First-principles data

compound & system & functional & remark & result \\
\hline
gaseous BH2N(C(CH3)(NCH3))(CH3) & 10 Pa in 100 Pa of N2 & unimolecular rate theory on PBE0-D3(BJ) & the same calculation in ωB97M-V missed its lab check on main-group rates; faster routes may be missing & log10 of an upper bound on the summed rates of all one-step unimolecular decomposition channels in s⁻¹ at 100 °C -22.5; log10 of an upper bound on the summed rates of all one-step unimolecular decomposition channels in s⁻¹ at 200 °C -13.8; log10 of an upper bound on the summed rates of all one-step unimolecular decomposition channels in s⁻¹ at 300 °C -8.2; log10 of an upper bound on the summed rates of all one-step unimolecular decomposition channels in s⁻¹ at 400 °C -4.2 \\
gaseous Al(CH3)Br2 & 10 Pa in 100 Pa of N2 & unimolecular rate theory on ωB97M(2)//PBE0-D3(BJ) & the same calculation in ωB97M-V missed its lab check on main-group rates & log10 of an upper bound on the summed rates of all one-step unimolecular decomposition channels in s⁻¹ at 100 °C -30.9; log10 of an upper bound on the summed rates of all one-step unimolecular decomposition channels in s⁻¹ at 200 °C -20.7 \\
gaseous Ru(Me-amd)2(CO)2 & 10 Pa in 100 Pa of N2, Me-amd: N,N'-dimethylacetamidinate & unimolecular rate theory on ωB97M-V//PBE0-D3(BJ) & this method missed its lab check on main-group rates & log10 of an upper bound on the summed rates of all one-step unimolecular decomposition channels in s⁻¹ at 100 °C -4.3; log10 of an upper bound on the summed rates of all one-step unimolecular decomposition channels in s⁻¹ at 200 °C 0.5; log10 of an upper bound on the summed rates of all one-step unimolecular decomposition channels in s⁻¹ at 300 °C 3.6; log10 of an upper bound on the summed rates of all one-step unimolecular decomposition channels in s⁻¹ at 400 °C 5.7 \\
gaseous NiI2 & 10 Pa in 100 Pa of N2 & unimolecular rate theory on CCSD(T)//PBE0-D3(BJ) & the same calculation in ωB97M-V missed its lab check on main-group rates; the program warned about an electronic state; spin-orbit coupling is treated only roughly & log10 of an upper bound on the summed rates of all one-step unimolecular decomposition channels in s⁻¹ at 100 °C -22.2; log10 of an upper bound on the summed rates of all one-step unimolecular decomposition channels in s⁻¹ at 200 °C -15.4; log10 of an upper bound on the summed rates of all one-step unimolecular decomposition channels in s⁻¹ at 300 °C -11.0; log10 of an upper bound on the summed rates of all one-step unimolecular decomposition channels in s⁻¹ at 400 °C -7.9; temperature at which the upper bound on the total single-step unimolecular decomposition rate constant reaches 0.01 s⁻¹ 760 °C \\